DFT results

## [Fe(NH2OH)2(H2O)4]2+ cation in aqueous media, octahedral, quintet, ligand bound by 1 O on N and 1 amine N, protonated at O on N and amine N; ligand, in any protonation state: hydroxylamine
ωB97M-V/SMD//B3LYP-D4 with no outer waters results
Wiberg bond order from Fe to the ligand's O on N: 0.24
Wiberg bond order from Fe to the ligand's amine N: 0.18
lowest Wiberg bond order from Fe to water: 0.14
highest Wiberg bond order from Fe to water: 0.16